DFT results

According to r2SCAN meta-GGA, Nb4Pt3Rh [Pmmm] has a mean atomic volume of 16.0 A^3/atom.
At the HSEsol level, GdNiO2 [P4/mmm] (at 12 GPa) shows a magnetic moment per atom of 1.99 μB per atom.
According to MACE-MPA-0 (machine-learned potential), Cu2ZnSiS4 [Ama2, #40] has an enthalpy of formation of -0.55 eV/atom.
At the MACE-MPA-0 (machine-learned potential) level, V2FePd5 [P-4m2] shows a wavenumber of the lowest-lying optical phonon at the Brillouin zone centre (negative if imaginary) of 100.7 cm-1.
At the DFT (PBEsol) level, MgSc3Pt2 [P4/mmm, #123] shows an average DOS within approximately ±0.2 eV of the Fermi level of 0.754 states/eV per atom, a Voigt–Reuss–Hill shear modulus of 43.69 GPa, a Hill-averaged Young's modulus of 113.0 GPa, a C11 of 160.1 GPa, a C12 of 92.66 GPa and a C13 of 64.37 GPa.
At the rMS-RPBEl level, V4MnIr5 [P4/mmm] (remark: doubtful: it includes the strain energy of another functional's geometry) shows an enthalpy of formation of -0.47 eV/atom.
According to r²SCAN+rVV10, BaSnHf2O6 [Fm-3m, #225] has a CBM effective mass of 0.37 m_e.
At the PET-OMat-S (machine-learned potential) level, Zr2Fe2Cu [C2/c] shows a bulk elastic modulus of 135 GPa.
At the r2SCAN meta-GGA level, CoGe2 [Cmce, #64] (+3% (100) biaxial strain) shows an average DOS within approximately ±0.4 eV of the Fermi level of 0.448 states/eV per atom, a strain-induced change in total energy of 19.99 meV/atom and a mean in-plane normal stress in the tension-positive convention of 7.287 GPa.
At the r2SCAN meta-GGA level, Cs2PdF3Br [Amm2] (-1.5% biaxial strain in the (001) plane) shows a calculated band gap of 1.91 eV.
At the DFT (PBEsol) level, LuNiPd3In [R3m] (remark: without LO-TO splitting) shows a highest phonon wavenumber at q = 0 (without LO–TO splitting) of 310 cm-1.
At the MACE-MPA-0 (machine-learned potential) level, Cu2CoSiSe4 [Pmn2_1, #31] (remark: not the ground state) shows an enthalpy of formation of -0.24 eV/atom.
At the HSE06 hybrid DFT level, ZnHg3S2Se2 [Fmm2, #42] shows a mean atomic volume of 26.0 A^3/atom.
At the r²SCAN+D3(BJ) level, Zr3S4Te2 [P3m1, #156] (at 4.5 GPa) shows a dilatation ΔV/V of -9.628 %.
At the HSE06 hybrid DFT level, Ir2Pt2Ni3Al7 [P4/mmm, #123] shows an average DOS within approximately ±0.4 eV of the Fermi level of 0.246 states/eV per atom.
According to HSE06+D3, Ga8Se5S3 [P3m1, #156] (at 2 GPa) has a calculated minimum direct energy gap of 2.026 eV.
According to MS2, SrPdTe [I41md] (remark: doubtful: the gap is so narrow that the bands may be crossed or inverted) has a calculated band gap of 0.04 eV.
At the PBEsol+DMFT level, trirutile Ta2VO6 (remark: not the ground state) shows a largest lasting magnetic moment of any d shell in the paramagnetic regime of 2.896 μB and a largest unscreened (instantaneous) d-shell local moment of 2.997 μB.
According to r2SCAN meta-GGA, BaZnC2O6 [R-3m, #166] has a harmonic mean of the directional hole effective masses of 1.798 m_e.
According to r2SCAN meta-GGA, SrVNiAs2 [I-4m2, #119] has a calculated band gap of 0.00 eV.
According to DFT (PBEsol), Ca2Cr2O5 [P4/mmm, #123] (remark: not the ground state) has a bulk elastic modulus of 136 GPa.
According to SOGGA11, Ba2OHI [P1, #1] (remark: doubtful: it includes the strain energy of another functional's geometry) has a ΔE vs. C2/m order of 17.54 meV/atom.
According to DFT (PBEsol), Ti3NbRu3Co [Amm2] has an average DOS within approximately ±0.2 eV of the Fermi level of 0.641 states/eV per atom, a spin polarization around the Fermi energy of 25.58 % and a maximum atom-resolved spin moment of 1.108 μB.
According to HSEsol, CrRu2MgZn [Pmmn, #59] (+2.25% (100) biaxial strain) has an average DOS within approximately ±0.4 eV of the Fermi level of 0.305 states/eV per atom, a strain-induced change in total energy of 8.159 meV/atom and a mean in-plane normal stress in the tension-positive convention of 4.437 GPa.